Q: What does DFT-HSE06 give for Cr on Al's site in alpha-Al2O3 (R-3c) (charge -1, spin 2, about C1 symmetry, nucleus: O with 3 Al at 1.80 to 1.91 Å and 1 Cr at 2.02 Å, 2.02 Å from the atom with the most spin)?
A: The isotropic ¹⁷O hyperfine coupling a is -4.39 MHz, the axial ¹⁷O hyperfine coupling b (A∥ = a + 2b) is -0.46 MHz, the quadrupole coupling eQVzz/h of ¹⁷O is 2.20 MHz, the field-gradient asymmetry η is 0.86, the net spin on the atom (in its Voronoi cell) is 0.062 electrons and the net s spin on the atom (in its PAW sphere) is 0.002 electrons.

Task: estimate the DD-PBE0 on HSE06 geometries result for the Y<sub>Hf</sub>–Zr<sub>Hf</sub> complex in HfO<sub>2</sub> (Pca2<sub>1</sub>, #29) (charge +1, spin 1, about C1 symmetry, nucleus: O with 3 Hf at 2.06 to 2.30 Å and 1 O at 2.31 Å, 2.81 Å from the atom with the most spin) (remark: the electron may be partly the host's own).
Answer: isotropic ¹⁷O hyperfine coupling a -21.3 MHz, axial ¹⁷O hyperfine coupling b (A∥ = a + 2b) -29.0 MHz, quadrupole coupling eQVzz/h of ¹⁷O -6.02 MHz and net spin on the atom (in its Voronoi cell) 0.359 electrons

Task: estimate the r2SCAN on HSE06 geometries result for Se<sub>O</sub> in monoclinic ZrO<sub>2</sub> (P2<sub>1</sub>/c, #14) (charge +3, spin 1/2, on the O site with 3 Zr at a mean 2.09 Å, about C1 symmetry, nucleus: O with 4 Zr at 2.11 to 2.33 Å, 3.07 Å from the atom with the most spin) (remark: this charge is never the stable one; in a test radical the isotropic part was over 25% off the all-electron value).
Answer: isotropic ¹⁷O hyperfine coupling a -5.57 MHz and axial ¹⁷O hyperfine coupling b (A∥ = a + 2b) -2.52 MHz